CaY2HfP4 (P2/m), neutral Y vacancy (site 2 of 2), 32-atom cell, from the pure elements; rev-vdW-DF2 (remark: doubtful: it includes the strain energy of another functional's geometry); defect formation energy 7.15 eV
Mo3Cu4Al4 (Cm), neutral Al on the Mo site (AlMo) (site 3 of 3), pure-element reservoirs, 33-atom supercell; HSE06 (remark: doubtful: it includes the strain energy of another functional's geometry); defect formation energy -0.45 eV
La2PTe (R3m), neutral Te-on-P antisite, 28-atom cell, from the pure elements; PET-OMAD-S (machine-learned potential); defect formation energy 0.31 eV
Ta2TiC3 (Pmmm), neutral C vacancy (site 1 of 4), 48-atom cell, from the pure elements; GGA-PBEsol; defect formation energy 0.72 eV
Ga6AlAs4Sb3 (P1), neutral Ga on the As site (GaAs) (site 3 of 4), pure-element reservoirs, 28-atom supercell; r²SCAN (remark: doubtful); defect formation energy 1.89 eV
Mn5B3 (Fmmm), neutral B monovacancy (VB) (9-fold site), supercell of 32 atoms, under manganese-rich conditions; r2SCAN+rVV10; defect formation energy 1.44 eV
Y5Ni2As (Fmmm), neutral Y self-interstitial (Y_i), pure-element reservoirs, 32-atom supercell; PET-MAD-S 1.6 (machine-learned potential); defect formation energy 3.41 eV
AgSb3 (R-3m), neutral Ag monovacancy (VAg), supercell of 52 atoms, under antimony-rich conditions; r2SCAN+SOC (remark: doubtful: it includes the strain energy of another functional's geometry); defect formation energy 0.79 eV
Sr2Zn3InAl4 (P-4m2), neutral Sr on the Al site (SrAl) (site 1 of 3), pure-element reservoirs, 30-atom supercell; GGA-PBEsol (remark: doubtful); defect formation energy 1.79 eV
Tl6SI4 (P4/mnc), neutral I monovacancy (VI), pure-element reservoirs, 44-atom supercell; HSE06 (remark: doubtful: it includes the strain energy of another functional's geometry); defect formation energy 2.78 eV
ScHfZr6 (Amm2), neutral Zr on the Sc site (ZrSc), pure-element reservoirs, 32-atom supercell; GGA-PBEsol; defect formation energy 0.08 eV
PdZrF6 (R-3), neutral Zr vacancy, 32-atom cell, from the pure elements; r²SCAN (remark: doubtful: it relaxed to a cell whose proportions differ from the given one's by over 8%); defect formation energy 14.36 eV
FeNi2S4 (I41/amd), neutral Fe-on-S antisite, 28-atom cell, from the pure elements; r²SCAN (remark: doubtful); defect formation energy 0.68 eV
In3Ga3STe5, neutral Te on the S site (TeS) in a sheet, pure-element reservoirs, 60-atom supercell; GGA-PBEsol; defect formation energy 0.44 eV
ThSiSe (I4/mmm), neutral Se on the Si site (SeSi), pure-element reservoirs, 30-atom supercell; PET-MAD-S 1.6 (machine-learned potential); defect formation energy -1.83 eV
HfSn4S9Se, neutral Se on the S site (SeS) (site 3 of 9) in a sheet, pure-element reservoirs, 30-atom supercell; r²SCAN; defect formation energy 0.24 eV